With hybrid DFT (HSE06), we obtain for a boron-on-silicon substitution next to the nitrogen vacancy in β-Si3N4 (charge -1, spin 1/2, on the N site with 3 Si at a mean 1.73 Å, about Cs symmetry, nucleus: N with 3 Si at 1.71 to 1.80 Å, 1.8 Å from the atom with the most spin, mean of 2 alike) (remark: this charge is never the stable one) an isotropic ¹⁴N hyperfine coupling a of 22.8 MHz, an axial ¹⁴N hyperfine coupling b (A∥ = a + 2b) of 1.37 MHz, a quadrupole coupling eQVzz/h of ¹⁴N of -2.25 MHz, a field-gradient asymmetry η of 0.13, a net spin on the atom (in its Voronoi cell) of 0.035 electrons and a net s spin on the atom (in its PAW sphere) of 0.007 electrons.